First-principles data

formula & case & functional & minimum non-bonding separation of adsorbate C from surface S [angstrom] \\
\hline
MgCp2 adsorbed on a free monolayer of MoS2 & undissociated, 0.72 molecules/nm² & r2SCAN+rVV10 & 3.29 \\